First-principles data

o-TmMnO$_{3}$; r²SCAN+U; mean net atomic charge of Tm from Bader analysis: 2.21 e; mean net atomic charge of Mn from Bader analysis: 1.80 e; mean net atomic charge of O from Bader analysis: -1.34 e
intermetallic V$_{6}$MnGa$_{5}$ [Cmmm]; r²SCAN; mean net atomic charge of V from Bader analysis: 0.59 e; mean net atomic charge of Mn from Bader analysis: -0.19 e; mean net atomic charge of Ga from Bader analysis: -0.67 e
SrMoO3 [P4/mmm]; r²SCAN+U; mean net atomic charge of Sr from Bader analysis: 1.64 e; mean net atomic charge of Mo from Bader analysis: 2.32 e; mean net atomic charge of O from Bader analysis: -1.32 e
EuRhTeO$_{6}$ [P$\bar{3}$1c]; r²SCAN; mean net atomic charge of Eu from Bader analysis: 2.13 e; mean net atomic charge of Rh from Bader analysis: 1.48 e; mean net atomic charge of Te from Bader analysis: 3.36 e; mean net atomic charge of O from Bader analysis: -1.16 e
lithium thallium silver fluoride (LiTl$_{2}$AgF$_{8}$) [P$\bar{1}$]; r²SCAN; mean net atomic charge of Li from Bader analysis: 0.93 e; mean net atomic charge of Tl from Bader analysis: 1.96 e; mean net atomic charge of Ag from Bader analysis: 0.84 e; mean net atomic charge of F from Bader analysis: -0.71 e
intermetallic Fe$_{6}$CoRh [Cmmm]; r²SCAN; mean net atomic charge of Fe from Bader analysis: 0.18 e; mean net atomic charge of Co from Bader analysis: -0.21 e; mean net atomic charge of Rh from Bader analysis: -0.89 e
Rh5PdIn6 [Cmmm]; r²SCAN; mean net atomic charge of Rh from Bader analysis: -0.70 e; mean net atomic charge of Pd from Bader analysis: -0.57 e; mean net atomic charge of In from Bader analysis: 0.68 e
ErWO$_{4}$Cl [C2/m]; r²SCAN; mean net atomic charge of Er from Bader analysis: 2.28 e; mean net atomic charge of W from Bader analysis: 3.00 e; mean net atomic charge of O from Bader analysis: -1.14 e; mean net atomic charge of Cl from Bader analysis: -0.74 e
barium indium phosphide (Ba$_{8}$In$_{2}$P) [C2/m]; r²SCAN; mean net atomic charge of Ba from Bader analysis: 0.78 e; mean net atomic charge of In from Bader analysis: -2.03 e; mean net atomic charge of P from Bader analysis: -1.95 e
intermetallic BaAl$_{11}$ [I4$_{1}$/amd]; r²SCAN; mean net atomic charge of Ba from Bader analysis: 1.12 e; mean net atomic charge of Al from Bader analysis: -0.10 e
scandium rhodium fluoride (ScRhF$_{6}$) [R$\bar{3}$]; r²SCAN; mean net atomic charge of Sc from Bader analysis: 2.27 e; mean net atomic charge of Rh from Bader analysis: 1.76 e; mean net atomic charge of F from Bader analysis: -0.67 e
intermetallic Ir$_{3}$PtGa$_{4}$ [P4/mmm]; r²SCAN; mean net atomic charge of Ir from Bader analysis: -0.89 e; mean net atomic charge of Pt from Bader analysis: -0.76 e; mean net atomic charge of Ga from Bader analysis: 0.86 e